At the r2SCAN level, Al3Ga4Zn4 (P-1) shows a colour CIELAB (L*) of 93, a colour CIELAB (a*) of -1, a colour CIELAB (b*) of -1 and a colour CIELAB (C*) of 2. At the r2SCAN level, ScBa2O3Cl (P4/nmm) shows a volume of 18.8 Å³ per atom. According to r2SCAN+U shifted to the HSE06 gap, CsNiTiOF5 (Imma) has a refractive index at long wavelengths of 1.68, an electronic permittivity of 2.83, a refractive index at 589 nm of 1.72, a birefringence at long wavelengths of 0.247, a birefringence at 589 nm of 0.292 and a Abbe number of 27. According to r2SCAN, Ni2Ti2Hf (P4/mbm) has a formation energy of -0.28 eV per atom. According to r2SCAN, Hf2NbFe (P4/mmm) has a site moments (Hf) of -0.15 μB, a site moments (Nb) of -0.07 μB and a site moments (Fe) of 1.28 μB. According to r2SCAN+rVV10, ZrLa3As4 (Cmmm) has a states at the Fermi level per eV per atom of its element (La 5d) of 0.29, a states at the Fermi level per eV per atom of its element (La 4f) of 0.061, a states at the Fermi level per eV per atom of its element (Zr 4d) of 0.64, a states at the Fermi level per eV per atom of its element (As 4s) of 0.002 and a states at the Fermi level per eV per atom of its element (As 4p) of 0.088. At the r2SCAN level, Ga2V6C (I4/mmm) shows an interband ε2 (3 eV) of 21 and an interband ε2 (5 eV) of 10. At the r2SCAN+U level, SnCrO2 (R-3m) shows a field gradient Vzz (Cr) of 2.12 ×10²¹ V/m², a field gradient's asymmetry (Cr) of 0.00, a quadrupole coupling size (Cr) of 7.71 MHz, a highest NQR line (Cr) of 3.85 MHz, a field gradient Vzz (Sn) of 18.4 ×10²¹ V/m² and a field gradient's asymmetry (Sn) of 0.00. According to r2SCAN, Cu2C2N3H2Br2 (C2/c) has an electron mass (at 20° from the normal to the ab plane) of 8.7 m_e, an electron mass (along b) of 23 m_e and an electron mass (along [10−1]) of 26 m_e. At the r2SCAN level, Zn3Cu12Mn (P4/mmm) shows a magnetic moment of 0.00 μB per atom. According to r2SCAN+U+rVV10, Cs4CoO4 (I-42m) has a theoretical band gap of 2.00 eV. According to r2SCAN, Ni5FeV2 (Pbam) has a resistivity times mean free path along worst axis of 24.2 ×10⁻¹⁶ Ω m² and a spin polarisation of current of -5 %. At the r2SCAN level, ZrScAs2 (R-3m) shows an absorption of a small sphere in water (400 to 700 nm) of 13 μm²/μm³ and an absorption of a small sphere in water (700 to 1350 nm) of 12 μm²/μm³. According to r2SCAN+rVV10, RuKHCl6 (P-1) has a hole mass (at 11° from b) of 5.4 m_e and a hole mass (at 19° from [111]) of 12 m_e. At the r2SCAN+rVV10 level, Rb2Se5 (P2_12_12_1) shows an energy above hull of 0.0 meV/atom, a cohesive energy of 2.88 eV/atom and a density of 4.29 g/cm³. According to r2SCAN, Sn4InPd3Sr2 (P-4m2) has an electrons per atom (filled shells, Pd 4d) of 9.4, a band centre from the Fermi level (filled shells, Pd 4d) of -3.15 eV, an electrons per atom (filled shells, In 5s) of 1.1, a band centre from the Fermi level (filled shells, In 5s) of -6.25 eV, an electrons per atom (filled shells, In 5p) of 2.2 and a band centre from the Fermi level (filled shells, In 5p) of -3.59 eV.